| formula | space group | system | experimental value | theory | remark | result |
|---|---|---|---|---|---|---|
| TiO$_2$ | P6$_2$22 | - | TiO2 (anatase, I41/amd): hole mass = 0.8 m_e | PBEsol | doubtful | direction-averaged hole mass m$_h$ (harmonic mean) 1.694 mₑ |
| BaSrHf2O6 | P4/mmm, #123 | -1% uniaxial strain along [110] | - | RPBE | - | direction-averaged hole mass m$_h$ (harmonic mean) 1.309 mₑ; strain energy E$_s$ 1.161 meV atom⁻¹; uniaxial stress (+ tensile, − compressive) -2.322 GPa |
| BiSbSe$_3$ | R3m | - | - | r2SCAN+D3(BJ) | - | direction-averaged hole mass m$_h$ (harmonic mean) 0.243 mₑ; shear modulus (VRH average) 21.69 GPa; Hill-averaged Young's modulus 53.93 GPa; elastic tensor component C$_{11}$ 88.70 GPa; elastic tensor component C$_{12}$ 25.38 GPa |
| rocksalt CaS | Fm$\bar{3}$m | -0.75% biaxial strain in the (001) plane | - | PBE | - | direction-averaged hole mass m$_h$ (harmonic mean) 0.500 mₑ; strain energy E$_s$ 1.267 meV atom⁻¹; average in-plane normal stress (+ tensile, − compressive) -1.094 GPa |
| γ-Si3N4 | Fd-3m | at 6 GPa | - | PBEsol | doubtful | direction-averaged hole mass m$_h$ (harmonic mean) 0.779 mₑ |
| ScGe$_2$SbSe$_5$ | P3m1 | -2.25% biaxial strain in the (0001) plane, other dimensions held | - | LDA | doubtful: the gap is so narrow that the bands may be inverted | direction-averaged hole mass m$_h$ (harmonic mean) 0.447 mₑ |
| BaAl$_2$TiO$_6$ | I$\bar{4}$2m | - | - | RPBE | - | direction-averaged hole mass m$_h$ (harmonic mean) 1.368 mₑ |
| spinel Sn$_3$N$_4$ | Fd$\bar{3}$m | at 3 GPa | - | LDA | doubtful | direction-averaged hole mass m$_h$ (harmonic mean) 0.822 mₑ |
| CdZnSSe | P3m1 | on the lattice of HgZnSSe | - | PBE | - | direction-averaged hole mass m$_h$ (harmonic mean) 0.287 mₑ |
| SnGeN$_2$ | Ima2 | - | - | PBEsol | - | direction-averaged hole mass m$_h$ (harmonic mean) 0.575 mₑ |
| Sn2BiTaO6 | Pmm2 | - | - | rev-vdW-DF2 | doubtful | direction-averaged hole mass m$_h$ (harmonic mean) 2.090 mₑ |
| Mg$_3$Zn$_3$SSe$_5$ | Cm | +2.25% biaxial strain in the (001) plane, other dimensions held | - | LDA | - | direction-averaged hole mass m$_h$ (harmonic mean) 0.372 mₑ; strain energy E$_s$ 9.842 meV atom⁻¹; average in-plane normal stress (+ tensile, − compressive) 2.847 GPa |
| SrGa2As2 | P21/c | - | - | TASK | - | direction-averaged hole mass m$_h$ (harmonic mean) 0.707 mₑ |
| Cd$_4$SbB$_3$O$_{10}$ | Cm | -3% biaxial strain in the (010) plane, other dimensions held | - | LDA | - | direction-averaged hole mass m$_h$ (harmonic mean) 2.372 mₑ |
| Al$_4$PAs$_3$ | Pmm2 | - | - | PBEsol | doubtful | direction-averaged hole mass m$_h$ (harmonic mean) 0.259 mₑ |
| Ta$_3$VO$_{10}$ | Amm2 | +0.8% biaxial strain in the (001) plane | - | r2SCAN | doubtful | direction-averaged hole mass m$_h$ (harmonic mean) 7.412 mₑ |
| SnSiSe$_4$ | P2 | - | - | PBE+D3(BJ) | - | direction-averaged hole mass m$_h$ (harmonic mean) 0.982 mₑ |
| chalcopyrite MgSnAs$_2$ | - | - | - | r2SCAN+D3(BJ) | - | direction-averaged hole mass m$_h$ (harmonic mean) 0.195 mₑ; shear modulus (VRH average) 25.13 GPa; Hill-averaged Young's modulus 65.62 GPa; elastic tensor component C$_{11}$ 77.58 GPa; elastic tensor component C$_{12}$ 45.01 GPa |
| K2TaNbO6 | Fm-3m | - | - | PBEsol | doubtful | direction-averaged hole mass m$_h$ (harmonic mean) 1.448 mₑ |
| ScAlO3 | R3c | +2.4% uniaxial strain along [11-20] | - | PBE | - | direction-averaged hole mass m$_h$ (harmonic mean) 1.054 mₑ; strain energy E$_s$ 4.763 meV atom⁻¹; uniaxial stress (+ tensile, − compressive) 6.590 GPa |
| MgCd3Zn2S6 | P3m1 | +2% biaxial strain in the (0001) plane, other dimensions held | - | PBE | - | direction-averaged hole mass m$_h$ (harmonic mean) 0.424 mₑ; strain energy E$_s$ 6.597 meV atom⁻¹; average in-plane normal stress (+ tensile, − compressive) 2.402 GPa |
| MgZnO$_2$ | Cm | +1.5% uniaxial strain along [100] | - | GLLB-SC | - | direction-averaged hole mass m$_h$ (harmonic mean) 1.232 mₑ |
| Pb2CdAs2 | Cmc21 | +1.5% shear strain between [100] and [001] | - | PBE | - | direction-averaged hole mass m$_h$ (harmonic mean) 0.196 mₑ; strain energy E$_s$ 0.195 meV atom⁻¹; stress in shear 0.178 GPa |
| Mo$_4$S$_3$Te$_5$ | Cm | -2.4% uniaxial strain along [010] | - | rVV10 | - | direction-averaged hole mass m$_h$ (harmonic mean) 1.403 mₑ; strain energy E$_s$ 6.058 meV atom⁻¹; uniaxial stress (+ tensile, − compressive) -3.466 GPa |